Computed values

CsAuSe3 in C2/c, #15 by PET-OMat-S+D3(BJ) (machine-learned potential) → formation energy from the elements -0.47 eV atom⁻¹
WMoIrAg in Pmma, #51 by OFR2 (remark: doubtful: it includes the strain energy of another functional's geometry) → formation energy from the elements 0.14 eV atom⁻¹
Ag2Al2SSe3 in C2, #5 by DFT-PBEsol → formation energy from the elements -0.61 eV atom⁻¹
Nb3ReSe8 in Cm, sheet, 1 layer by HSE06+D3(BJ) (remark: doubtful: it includes the strain energy of another functional's geometry) → formation energy from the elements -0.72 eV atom⁻¹
Sb2SeTe2 in P2/m, #10 by PET-OMat-S+D3(BJ) (machine-learned potential) → formation energy from the elements -0.16 eV atom⁻¹
K2Na2Ag2SbBi in Pm, #6 by DFT (LDA) → formation energy from the elements -0.31 eV atom⁻¹
ReO3-type CaZrF6 by DFT (LDA) (remark: doubtful: it includes the strain energy of another functional's geometry) → formation energy from the elements -3.99 eV atom⁻¹
RuPt4Pd in P4/mmm by DFT-PBEsol → formation energy from the elements -0.03 eV atom⁻¹
K2IrO4 in C2/m, #12 by r2SCAN+D3(BJ) (remark: doubtful: it includes the strain energy of another functional's geometry) → formation energy from the elements -1.31 eV atom⁻¹
CsCd2BO3Cl2 in R32, #155 by PBEsol+D3 → formation energy from the elements -1.78 eV atom⁻¹
Hf8Au2SiGeC4 in Imm2, #44 by r2SCAN+D3(BJ)-ATM → formation energy from the elements -0.87 eV atom⁻¹
IrPt2S6 in C2/m, #12, 2D sheet, 1 layer thick by rVV10 → formation energy from the elements -0.30 eV atom⁻¹
HfIrCoIn in F-43m, #216 by DFT (LDA) (remark: doubtful: it includes the strain energy of another functional's geometry) → formation energy from the elements -0.51 eV atom⁻¹
SrLa2 in P-3m1 by SevenNet-0 (machine-learned potential) → formation energy from the elements 0.09 eV atom⁻¹
Ti8Pd2CoCu in C2/m, #12 by MACE-MPA-0 (machine-learned potential) → formation energy from the elements -0.30 eV atom⁻¹
AlGaS2Se in Cc, #9 by WC (remark: doubtful: it includes the strain energy of another functional's geometry) → formation energy from the elements -0.82 eV atom⁻¹